{"formula": "the reaction SiH* → H* + Si* on Si-terminated tetragonal MoSi2(112)", "xc": "optB88-vdW//rev-vdW-DF2", "remark": "not checked against measurements; the surface itself rearranges", "Δ_rE for separately adsorbed species [eV]": -0.42}
{"formula": "c-[CCCH2CHCHCHCH2CH]* + O* → c-[CCCH2CHCHCCH2CH]* + OH* on Rh(211)", "xc": "optB88-vdW//rev-vdW-DF2", "remark": "not checked against measurements", "Δ_rE for separately adsorbed species [eV]": 0.35}
{"formula": "reaction IrO(hfac)* → Ir(hfac)* + O* on Ir(211)", "case": "hfac: hexafluoroacetylacetonate", "xc": "RPBE//rev-vdW-DF2", "remark": "this method puts whole depositions too far uphill", "Δ_rE for separately adsorbed species [eV]": -0.69}
{"formula": "CH3CHCHC(a) → CH2CHCHC(a) + H(a) on the Ru(10-11) facet", "xc": "rev-vdW-DF2", "remark": "not checked against measurements", "Δ_rE for separately adsorbed species [eV]": -0.60}
{"formula": "reaction Al(acac)(CH3)2* → Al(CH3)2* + acac* on Mo(111)", "case": "acac: acetylacetonate", "xc": "rev-vdW-DF2", "remark": "this method puts whole depositions too far uphill", "Δ_rE for separately adsorbed species [eV]": -0.44}
{"formula": "dissociation of adsorbed BCl into adsorbed B and Cl on Cu(111)", "xc": "RPBE//rev-vdW-DF2", "remark": "not checked against measurements", "Δ_rE for separately adsorbed species [eV]": 1.37}
{"formula": "Al(N(CH3)2)Br2* → Al(N(CH3)2)Br* + Br* on the Al-terminated Al3Ti(110) surface", "xc": "r2SCAN+rVV10//rev-vdW-DF2", "remark": "this method puts whole depositions too far uphill", "Δ_rE for separately adsorbed species [eV]": 0.14}
{"formula": "elementary step SiHCH3* + * → SiCH3* + H* on Mo3Si(110) with Si termination", "xc": "r2SCAN+rVV10//rev-vdW-DF2", "remark": "not checked against measurements", "Δ_rE for separately adsorbed species [eV]": 0.23}
{"formula": "amorphous TiO2 film surface with an areal OH density of 4.1/nm²", "case": "reaction O-[C5H13O2Si]* + Hf(NMe2)4 → O-Hf(NMe2)3* + [C5H13O2Si]NMe2 (Hf(NMe2)4 = tetrakis(dimethylamido)hafnium) at a full inhibitor layer of trimethoxy(propyl)silane (bound by Si(nPr)(OMe)3 + H* → SiC5H13O2* + CH4O; 2.0 per nm²), in-plane cell area 1.46 nm²", "xc": "r2SCAN+rVV10", "remark": "not checked against measurements; one patch of a glass that a learned potential made", "reaction energy to the adsorbed products, relative to the separated reactants [eV]": -1.04}
{"formula": "Si(111) covered by 1 ML H (one per top Si atom)", "case": "etch step (*Si)2SiCl2 + Cl(g) → (*Si)SiCl3 + *Si• (Cl• breaking the Si-Si back bond; once the site has reacted with 1 HCl), 1.15 nm² slab cell", "xc": "HSE06-D3(BJ)//r2SCAN+rVV10 with a CCSD(T) cluster correction", "remark": "not checked against measurements; the path was followed in a higher electronic state; without the halogen atom's spin-orbit coupling", "ΔE_rxn (separated reactants → product) [eV]": -1.55}
{"formula": "decomposition Si2Cl6* → SiCl2SiCl3* + Cl* over Si-terminated PtSi(011), indexed with b < a < c", "xc": "RPBE//rev-vdW-DF2", "remark": "not checked against measurements", "Δ_rE for separately adsorbed species [eV]": -1.31}
{"formula": "the reaction SiHBr* → SiBr* + H* on Si/Ti-terminated C54-TiSi2(131) (axes a < b < c)", "xc": "r2SCAN+rVV10//rev-vdW-DF2", "remark": "not checked against measurements", "Δ_rE for separately adsorbed species [eV]": 0.99}
{"formula": "a-SiO2", "case": "reaction Si-O + H2S → Si-SH + H-O of one molecule with one Si-O bond, avg. over 3 typical bond sites", "xc": "r2SCAN on r2SCAN+rVV10 geometries", "remark": "the same calculation in r2SCAN+rVV10 missed its lab check on reaction energies; a learned potential made the glass", "Δ_rE relative to the infinitely separated molecule and glass, negative if exoergic [eV]": 1.79}
{"formula": "Ge(100) (2×1) reconstructed surface with every dimer atom capped by one H", "case": "reaction Ge-H* + SiH3Cl → Ge-Cl* + SiH4, in-plane cell area 1.28 nm²", "xc": "optB88-vdW//r2SCAN+rVV10", "remark": "not checked against measurements", "reaction energy to the adsorbed products, relative to the separated reactants [eV]": -0.24, "ΔE_rxn (separated reactants → separated products) [eV]": -0.03, "desorption energy E_des of the gas-phase product [eV]": 0.21}
{"formula": "amorphous HfO2 film surface with an areal OH density of 6.7/nm²", "case": "reaction [C2H5O]* + HfI4 → I* + [C2H5O]HfI3 at a full inhibitor layer of ethanol (bound by EtOH + OH* → C2H5O* + H2O; 5.9 per nm²), less one molecule per cell,, in-plane cell area 1.19 nm²", "xc": "optB88-vdW//r2SCAN+rVV10", "remark": "not checked against measurements; one patch of a glass that a learned potential made", "ΔE_rxn (separated reactants → separated products) [eV]": -0.45}
{"formula": "the reaction Rh(CH2CHCH2)2* → Rh(CH2CHCH2)(CH2CHCH)* + H* on Al/Rh-terminated RhAl(110)", "xc": "RPBE//rev-vdW-DF2", "remark": "this method puts whole depositions too far uphill", "Δ_rE for separately adsorbed species [eV]": -0.55}